- zinc-blende indium phosphide (space group F4̄3m, #216), O replacing P adjacent to O replacing P, charge 0, atom: P with 4 In at 2.54 to 2.74 Å, 4.3 Å from the defect: DFT-r2SCAN ground-state Bader charge of P -0.84 e, shift in the QTAIM atomic charge of P from its value in the defect-free crystal -0.02 e